SrMg2Au2Ge2 [R-3m]
functional: r2SCAN meta-GGA
reflectivity at 450 nm: 36 %
reflectivity at 550 nm: 39 %
reflectivity at 633 nm: 39 %
reflectivity at 650 nm: 38 %

BaRh2Al9 [P6/mmm]
functional: r2SCAN meta-GGA
enthalpy of formation: -0.61 eV/atom